Computed values

We ran r2SCAN meta-GGA on Ti5Co6Ta (space group #65) (remark: doubtful) and found that its magnetic moment is 0.53 Bohr magnetons per atom.

When SnFeNd3 (space group #221) is calculated with MVS (remark: doubtful), the magnetic moment is 1.93 Bohr magnetons per atom.